{"formula": "a vacancy of W in free-standing monolayer WS2 (2H) under 2% biaxial tension", "xc": "dielectric-dependent range-separated hybrid r2SCAN", "remark": "a charge is only barely stable; such values missed their lab check", "ε(+/0) − Ev [eV]": 0.05, "Ec − ε(+/0) [eV]": 2.37, "absolute (+1/0) transition level (vacuum level = 0) [eV]": -6.27}
{"formula": "one Zn atom on free-standing monolayer 1T-PtS2 with two S vacancies, one in each face and as close as they can be", "xc": "rev-vdW-DF2 on r2SCAN+rVV10 geometries", "remark": "the same calculation in r2SCAN+rVV10 missed its lab check; the empty opening is metastable", "binding energy at the global-minimum site with respect to the free atom, positive if bound [eV]": 1.41, "penetration transition-state energy vs. free atom [eV]": -0.14, "energy of the most strongly bound site measured from the adatom state on the pristine sheet [eV]": -0.85, "energy difference between the penetration transition state and an adatom on the pristine sheet, positive if the transition state is higher [eV]": 0.42}
{"formula": "hydroxylated monoclinic HfO2(-111), with 2.3 terminal OH and 2.3 bridging OH per nm²", "case": "C atom (bonded to 3 H and C; 1.6 Å above the adsorbate-free surface's top heavy atom) of intact adsorbed ZnEt2, coverage 0.76 per nm²", "xc": "HSE06 ΔSCF on r2SCAN+rVV10 geometries", "remark": "not checked against measurements", "core-level C 1s binding-energy shift (relative to C bonded to 3 H and C in gaseous ZnEt2) [eV]": -0.86}
{"formula": "α-cristobalite SiO₂(101) surface with 4.9 single silanol groups per nm²", "case": "C atom (in C5H15N2Si; bonded to 3 H and Si) of the adsorbed product of the step O-H* + SiMe2(NMe2)2 → O-SiMe(NMe2)2* + CH4, surface coverage 0.61 nm⁻²", "xc": "PBEsol ΔSCF on r2SCAN+rVV10 geometries", "remark": "its lab check passed, but had no case like this; the product may have lower forms", "C 1s XPS binding energy referred to the vacuum level of the surface before adsorption and calibrated to a single measured peak [eV]": 289.82}
{"formula": "non-crystalline In–Ga–Zn oxide with [In]:[Ga]:[Zn] = 2:2:1", "case": "Ga atom (neighbours O at 1.88, 1.90, 1.97 and 2.12 Å; H at 1.66 Å; nearest metal Zn at 2.74 Å; 1.66 Å from the defect) at interstitial H (charge -1; as H on metal; nearest metals Ga at 1.7 Å, Zn at 1.8 Å, Zn at 2.7 Å, Ga at 3.0 Å and Ga at 3.1 Å)", "xc": "r2SCAN", "remark": "such values missed their lab check; a learned potential made the glass; usually not the lowest form at this charge", "nuclear quadrupole coupling constant C_Q of ⁷¹Ga [MHz]": -22.7, "quadrupolar asymmetry parameter ηQ": 0.85}
{"formula": "polar Pca2₁ phase of Hf₀.₅Zr₀.₅O₂ with 6.25 cat.% Sb and compensating vacancies on 1.56% of O sites", "case": "unstressed, one Hf₁₅Zr₁₅Sb₂O₆₃ SQS, uniform polarization inversion, polar → tetragonal → reversed polar", "xc": "LDA", "remark": "not checked against measurements; the tetragonal structure is distorted", "ΔEsw (switching barrier) [meV per formula unit]": 52.3, "energy of the switched state relative to the initial state, with the dopant sites unchanged [meV per formula unit]": 36.0, "Ps along c (ΔP/2) [μC/cm2]": 49.2}
{"formula": "non-crystalline In–Ga–Zn oxide with [In]:[Ga]:[Zn] = 1:3:2", "case": "O atom (bonded to 1 In and 3 Zn; 3.10 Å from the defect) at an O vacancy holding one H (charge +1; as H on metal; the missing O was bonded to 2 Ga and 1 Zn; nearest metals Ga at 1.9 Å, Zn at 1.9 Å, Ga at 2.4 Å, Ga at 3.7 Å and Zn at 3.9 Å)", "xc": "HSE06 on r2SCAN geometries", "remark": "such values missed their lab check; a learned potential made the glass", "¹⁷O quadrupole coupling constant (C_Q) [MHz]": -2.81}
{"formula": "Hf₀.₅Zr₀.₅O₂ (polar orthorhombic, Pca2_1) co-doped with Gd on 6.25% and Ge on 3.12% of cation sites, with charge-compensating vacancies on 1.56% of the O sublattice", "case": "unstressed, one Zr₁₅Hf₁₄Gd₂GeO₆₃ SQS, uniform polarization inversion, polar → tetragonal → reversed polar", "xc": "r2SCAN+rVV10", "remark": "this method missed its lab check; real films switch at far lower fields", "ideal coercive field from the steepest point of the switching energy profile, forward [MV/cm]": 7.8, "homogeneous-switching coercive field from the path's steepest slope, backward [MV/cm]": 6.0}
{"formula": "rhombohedral BaTiO₃", "case": "Cl in an interstitial position", "xc": "r2SCAN", "remark": "a lower state may be missing; the spin is unsure; this charge state isn't settled", "local magnetic moment on the Cl atom in charge state +4, within its PAW sphere [μ_B]": 0.11}
{"formula": "amorphous In-Ga-Zn oxide (In:Ga:Zn = 4:2:3)", "case": "O atom (bonded to 2 In and 1 Zn; 2.62 Å from the defect) at an O vacancy holding two H (charge 0; as two H on metals; the missing O was bonded to 4 In; nearest metals In at 2.1 Å, In at 2.2 Å, In at 2.6 Å, In at 2.6 Å and In at 3.3 Å)", "xc": "r2SCAN", "remark": "not checked against measurements; a learned potential made the glass; with the core hole its sign may differ", "O 1s binding energy shift in the initial-state approximation, relative to the O mean in the pristine film [eV]": -0.30, "initial-state ΔBE(O 1s) vs. the same atom without the defect [eV]": 0.33}
{"formula": "pristine (100) surface of TiN", "case": "reaction [C4H12NSi]* + Hf(NMe2)4 → NMe2* + [C4H12NSi]Hf(NMe2)3* (Hf(NMe2)4 = tetrakis(dimethylamido)hafnium) at a full inhibitor layer of bis(dimethylamino)dimethylsilane (bound by SiMe2(NMe2)2 → SiC4H12N* + C2H6N*; 1.1 per nm²), less one molecule per cell,, A = 1.78 nm² per cell", "xc": "r2SCAN+rVV10", "remark": "not checked against measurements; from a constrained structure, not a true saddle; its electronic state is in doubt", "energy of the transition state with respect to the separated reactants [eV]": 2.02, "energy barrier with respect to the adsorbed state [eV]": 5.09}
{"formula": "isolated V⁰–Zn⁰ atom pair", "case": "in the lowest electronic state located", "xc": "scalar-relativistic r2SCAN", "E_HOMO at R = 1.2 Å [eV]": -3.89, "E_HOMO at R = 1.3 Å [eV]": -3.85, "E_HOMO at R = 1.4 Å [eV]": -3.80, "E_HOMO at R = 1.5 Å [eV]": -3.75, "E_HOMO at R = 1.6 Å [eV]": -3.48, "E_HOMO at R = 1.8 Å [eV]": -3.20}